Task: estimate the the study of doping limits (r2SCAN, against HSE06's band edges) result for Ca2MoO5 (calcium molybdenum oxide) (C2).
Answer: Fermi-level limit for hole doping, measured upward from the top of the valence band 1.63 eV

Task: estimate the r²SCAN result for a neutral C vacancy in ScTa3C4 (Cmmm).
Answer: vacancy-induced Δμ_tot 0.00 μB

Task: estimate the GGA-PBEsol result for Zr6FeSn2 intermetallic (P-62m).
Answer: shear modulus of elasticity 51 GPa and Young's modulus 134 GPa

Task: estimate the GGA-PBEsol result for a dilute Cl impurity in Zr2GaN (zirconium gallium nitride) (P6_3/mmc).
Answer: enthalpy of solution of Cl substituting for N 0.47 eV, solution energy of Cl on the N site at saturation 2.89 eV and relaxation volume of Cl on the N site 10.2 Å^3